Computed values

Mg/W-substituted SrZrO₃ in the perovskite structure (1 Zr-site Mg and 1 Zr-site W per 8 f.u.), space group P-1, lowest-energy configuration sampled, fully relaxed at zero pressure | r²SCAN+rVV10 (remark: not checked against measurements) | effective coordination number of Zr 6 | largest displacement of Zr from its ideal site 0.00 Å | mean bond length of W 1.927 Å | shortest bond of W 1.890 Å | effective coordination number of W 6 | largest displacement of W from its ideal site 0.00 Å
polar o-phase (Pca21) ZrO₂ containing uncompensated O vacancies at a site concentration of 1.56%, Zr₃₂O₆₃ cell, energetically most favorable orientation of this phase when held to the polar phase's (001) plane at -2% equibiaxial strain | r²SCAN+rVV10 | effective coordination number of Zr 6.6 | mean bond length of Zr 2.145 Å | effective coordination number of O 3.4 | mean bond length of O 2.143 Å